Calculated properties

| Crystal | Space group | Case | Theory | Result |
|---|---|---|---|---|
| Pd4GeSi | P4/mmm | - | r2SCAN+SOC | formation energy -0.5 eV/atom |
| stannite-type InZn2CuS4 | - | +0.8% [110] uniaxial strain | r2SCANh | calculated smallest direct gap 1.891 eV |
| BaSeBr | Immm | on the lattice of BaSBr | hybrid DFT (HSE06) | calculated band gap 2.7 eV |
| ordered In0.75Ga0.25P | Pmm2 | - | SOGGA | volume 24 Å³/atom |